First-principles data

r²SCAN+D3(BJ) predicts that tetragonal CdZnSnSe4 (space group #82) has a ΔEf of -0.62 eV/atom. BLYP gives orthorhombic Sr3Ga2SnGe (space group #44) a ΔEf of -0.67 eV/atom. DFT (PBEsol) gives rhombohedral AgIrS2 (space group #166) a ΔEf of -0.32 eV/atom. LAK gives trigonal Cd5SnS4Te2 (space group #156) (remark: doubtful: it includes the strain energy of another functional's geometry) a ΔEf of -0.65 eV/atom. DFT (PBEsol) predicts that tetragonal Ca4Mg4Sn3Ge (space group #107) has a ΔEf of -0.57 eV/atom. hybrid DFT (HSE06) gives ilmenite-type zinc metastannate (space group #148) a ΔEf of -1.60 eV/atom. optB88-vdW gives Ta2WMo2C5 (space group P3m1) (remark: doubtful: it includes the strain energy of another functional's geometry) a ΔEf of -0.24 eV/atom. hybrid DFT (HSE06) predicts that tetragonal In3BN2P2 (space group #115) has a ΔEf of 0.07 eV/atom. DFT (LDA) gives tetragonal Pd6FeCoAg4 (space group #139) (remark: not the ground state; doubtful: it includes the strain energy of another functional's geometry) a ΔEf of 0.03 eV/atom. RPA@r²SCAN predicts that orthorhombic IrGaS (space group #31) has a ΔEf of -0.52 eV/atom. DFT (PBEsol) gives Al5P2AsBi2 (space group I-4m2) a ΔEf of -0.20 eV/atom. DFT (PBEsol) predicts that GaB4P4Sb (space group I-4) has a ΔEf of -0.18 eV/atom.